- Ti5VC6 [C2/m], (010) surface, 9.0 Å film: PBE electronic DOS in a window of about ±0.2 eV centered on the Fermi energy 0.427 states/eV per atom
- HfPtSi2 [Pmc21]: optB88-vdW electronic DOS in a window of about ±0.2 eV centered on the Fermi energy 0.489 states/eV per atom